First-principles data

Within r²SCAN, Pb$_2$TeS in Fmmm, orthorhombic is found to have a volume of 29.2 Å^3/atom.
LiHS in Ama2, orthorhombic ([001]–[010] shear strain: +4.5%) was studied in GW (G0W0@PBE), where its computed band gap E$_g$ equals 5.78 eV.
Within LDA, GeSi$_7$ in Pmm2, orthorhombic ([100]–[010] shear strain: +3%) is found to have an E(ε) − E(0) of 2.781 meV/atom and a τ$_{shear}$ of 1.499 GPa.
Experimentally, GeSe (orthorhombic, Pnma) has a band gap of 1.16 eV. rock-salt GeSe in Fm-3m was studied in LDA (VWN)+SOC (remark: doubtful: so small a gap may close between the k-points), where its computed band gap E$_g$ equals 0.09 eV.
ZnIn2Se4 in Aem2 (-1.2% biaxial strain in the (001) plane) was studied in GGA-PBEsol (remark: doubtful), where its hole effective mass m$_h$* harmonically averaged over directions equals 0.210 m0.
Sr$_2$RuO$_2$S$_2$ in Imm2, orthorhombic ((001)-plane biaxial strain: +2%) was studied in rSCAN, where its computed band gap E$_g$ equals 0.00 eV.
Within PET-OMat-S (machine-learned potential), Re$_2$CoSi in F$\bar{4}$3m, cubic (remark: doubtful: the cell is unstable against strain in DFT) is found to have a C$_{11}$ of 262.5 GPa, a C$_{12}$ of 265.0 GPa and a C$_{44}$ of 77.61 GPa.
In$_2$Ga$_3$N$_5$ in C2, monoclinic was studied in SevenNet-l3i5 (machine-learned potential), where its polycrystalline shear modulus in the Voigt-Reuss-Hill approximation equals 69.39 GPa, its E$_{Hill}$ equals 180.7 GPa, its ν$_H$ equals 0.302, its Vickers hardness (empirical model) equals 10.48 GPa, its longitudinal sound speed in the polycrystalline material equals 6.226 km s⁻¹ and its isotropic aggregate V$_S$ equals 3.314 km s⁻¹.